At the PBE0-D3(BJ) on r²SCAN+rVV10 geometries level, the reaction Si-N + HF → Si-F + H-N of one molecule with one Si-N bond in SiOCN (amorphous, 11 at% H, model formula Si₄₀O₄₀N₁₈C₁₀H₁₄) (attack at Si bearing 2 O and 2 N, one 1.72 Å bond chosen as representative, leaving N attached to 3 Si with its other bonds 118° and 118° from it) (remark: barely checked against measurements; the glass is a bond-switching model; other bonds change too; probably about 0.2 eV too low, to judge by coupled cluster on molecules; the highest of 2 saddles; the attacked bond doesn't fully break) shows a transition-state energy (relative to the free gas and the empty glass) of 1.50 eV and an activation barrier (from the molecule's lowest state beside the bond) of 1.65 eV.
According to optB88-vdW//r²SCAN+rVV10, tricarbonyl(trimethylenemethane)ruthenium adsorbed on a full inhibitor layer of ethanol (bound by EtOH → C2H5O* + ½ H2; 5.7 per nm²), less one molecule per cell, on bare ruthenium(0001) (1.57 nm² supercell) (remark: not checked against measurements; it binds more strongly between the inhibitors) has a molecular adsorption energy (negative if bound) of -0.53 eV.
According to PBEsol, wurtzite AlN in which Mg replaces 12.5% of the cations and 4.17% of the N sites are left vacant for charge compensation (no applied stress, one SQS realization with cell contents Al₄₂Mg₆N₄₆, uniformly poled (one domain)) (remark: not checked against measurements) has an elastic constant C11 of 312 GPa, an elastic constant C12 of 123 GPa, an elastic constant C13 of 101 GPa, an elastic constant C33 of 273 GPa and an elastic constant C44 of 92 GPa.
According to r2SCAN, a Ga atom (bonded to 4 O; 3.19 Å from the defect) at interstitial H (charge -1; as H on metal; nearest metals Ga at 1.6 Å, Ga at 2.1 Å, Zn at 2.9 Å, Ga at 3.2 Å and Ga at 3.2 Å) in amorphous multicomponent oxide with In, Ga and Zn cations in a mole ratio of 2:1:2 (remark: such values missed their lab check; a learned potential made the glass; usually not the lowest form at this charge; the sign means little, as η is near 1) has a quadrupole coupling C_Q of ⁷¹Ga of 9.6 MHz and a field-gradient asymmetry η of 0.98.